DFT results

With rev-vdW-DF2, we obtain for Pt(C2H4)F5* on Pt(111) (remark: some starts fell apart, so it may be short-lived) a closest F(ads)–Pt(surf) contact of 2.20 Å, a max. Pt-C bond length (adsorbate) of 2.17 Å, an adsorbate C–C bond length of 1.39 Å and a max. Pt-F bond length (adsorbate) of 2.02 Å.